DFT results

When a Sn atom occupying an In lattice site in Ga₅InS₆ [P3m1] (1 in 4) is calculated with r²SCAN+rVV10, the substitution energy E_sub is 1.69 eV.
We ran SevenNet-0 (machine-learned potential) on S substituting for O (4-fold site) in TiTa3O6 [R-3] (1 in 24) and found that its substitution energy E_sub is 3.15 eV.
We ran LDA on a Br atom occupying a Se lattice site (site 2 of 2) in W₂SSe₂Te [P3m1] (1 in 8) (remark: doubtful: it includes the strain energy of another functional's geometry) and found that its substitution energy E_sub is 1.25 eV.
When Li substituting for Ga (8-fold site) in CaRhGa3 [I4mm] (1 in 15) is calculated with MACE-MPA-0 (machine-learned potential), the substitution energy E_sub is 0.36 eV.
We ran HSE06 on an Ag atom occupying a Zn lattice site (site 3 of 3) in AlZn₄Ca₂Ge₃ [P4̄m2] (1 in 16) and found that its substitution energy E_sub is 0.02 eV.
When an Au atom occupying a Sn lattice site in Sn₂Sr₃O₇ [Cmcm] (1 in 4) is calculated with LDA (remark: doubtful: it includes the strain energy of another functional's geometry), the substitution energy E_sub is 6.20 eV.
When a Sn atom occupying a Bi lattice site (9-fold site) in Bi₃Ba₇O₂ [I4/mmm] (1 in 6) is calculated with r²SCAN+SOC (remark: doubtful: it includes the strain energy of another functional's geometry), the substitution energy E_sub is 0.42 eV.
When a Cd atom occupying a Cu lattice site in Cu₄RbSe₃ [P4/mmm] (1 in 16) is calculated with r2SCAN, the substitution energy E_sub is -0.42 eV.
We ran PET-MAD-S 1.6 (machine-learned potential) on a W atom occupying a Pd lattice site in CsCl-type AlPd (1 in 16) and found that its substitution energy E_sub is 2.11 eV.
We ran PBEsol on a Cl atom occupying a Se lattice site in Y₂CSe [P6₃/mmc] (1 in 8) and found that its substitution energy E_sub is -0.53 eV.
When a Sb atom occupying a Te lattice site in Cu₂BeSiTe₄ [I4̄2m] (1 in 16) is calculated with MACE-MPA-0 (machine-learned potential), the substitution energy E_sub is 0.79 eV.
When a Se atom occupying a S lattice site in AgPS [Pnma] (1 in 8) is calculated with HSE06, the substitution energy E_sub is 0.19 eV.
When I substituting for Te in Na3TeH [P63/mmc] (1 in 6) is calculated with PET-OMat-S (machine-learned potential), the substitution energy E_sub is 0.58 eV.
When a B atom occupying an O lattice site (next to 1 Mg and 3 Nb) in Nb₆Mg₃O₁₁ [P3̄m1] (1 in 22) is calculated with optB86b-vdW (remark: doubtful: it includes the strain energy of another functional's geometry), the substitution energy E_sub is 6.95 eV.
We ran PBEsol on a Fe atom occupying a Ru lattice site in TiSi2-type Al₂Ru (1 in 16) and found that its substitution energy E_sub is 1.14 eV.
When C substituting for Ge (site 6 of 8) in Ge4Si3 [Cm] (1 in 24) is calculated with r2SCAN, the substitution energy E_sub is 1.81 eV.
When a Pt atom occupying a Rh lattice site in Zn₇Rh [Fm3̄m] (1 in 4) is calculated with r2SCAN, the substitution energy E_sub is -0.06 eV.
When a Re atom occupying a Co lattice site in CsCl-type cobalt monosilicide (1 in 16) is calculated with r2SCAN, the substitution energy E_sub is 0.57 eV.
We ran PET-OMat-S (machine-learned potential) on Au substituting for Pd in MnFe5PtPd [Amm2] (1 in 4) (remark: doubtful: it relaxed to a cell whose proportions differ from the given one's by over 8%) and found that its substitution energy E_sub is 0.38 eV.
When a K atom occupying a Ba lattice site in CdCaBaAs₂ [Cmc2₁] (1 in 6) is calculated with PET-OMAD-S (machine-learned potential), the substitution energy E_sub is 1.65 eV.
We ran rVV10 on a Mo atom occupying a Nb lattice site in Heusler AlRu₂Nb (1 in 8) and found that its substitution energy E_sub is 1.30 eV.
When Ge substituting for In (next to 1 N) in In3AlN2As2 [Cm] (1 in 12) is calculated with HSE06, the substitution energy E_sub is -0.31 eV.
We ran SevenNet-l3i5 (machine-learned potential) on Sb substituting for Pt in L12 Pt3In [Pm-3m] (1 in 24) and found that its substitution energy E_sub is 0.72 eV.
When an Al atom occupying a Ga lattice site (site 2 of 2) in Ga₃Sc₅ [C2/m] (1 in 12) is calculated with HSE06, the substitution energy E_sub is 0.58 eV.
When S substituting for Sn in antiperovskite Ba3SnO [Pm-3m] (1 in 7) is calculated with r2SCAN, the substitution energy E_sub is -0.54 eV.
We ran SevenNet-0 (machine-learned potential) on a Cl atom occupying a S lattice site (site 5 of 6) in ZnHg₃Cd₂S₆ [P3m1] (1 in 24) and found that its substitution energy E_sub is -0.73 eV.
When Ga substituting for B in Mg2Ir5B2As [P4/mbm] (1 in 12) is calculated with rev-vdW-DF2 (remark: doubtful: it includes the strain energy of another functional's geometry), the substitution energy E_sub is 1.65 eV.
When a Mg atom occupying a Zn lattice site in ZnAuZr₂ [I4/mmm] (1 in 8) is calculated with r2SCAN, the substitution energy E_sub is 0.58 eV.
We ran PBEsol on a Sr atom occupying a La lattice site in RuLaBa₂O₆ [P1̄] (1 in 4) (remark: not the ground state) and found that its substitution energy E_sub is 2.47 eV.
We ran r²SCAN+SOC on an Ag atom occupying a Ti lattice site in W₇Ti [P4̄m2] (1 in 4) (remark: doubtful: it includes the strain energy of another functional's geometry) and found that its substitution energy E_sub is 3.00 eV.
We ran MACE-MPA-0 (machine-learned potential) on a C atom occupying an O lattice site in Pb₂Ag₅O₆ [P3̄1m] (1 in 12) and found that its substitution energy E_sub is 4.95 eV.
We ran PET-OMat-S (machine-learned potential) on Mo substituting for Nb (site 1 of 3) in Nb5Ru [C2/m] (1 in 20) and found that its substitution energy E_sub is 0.36 eV.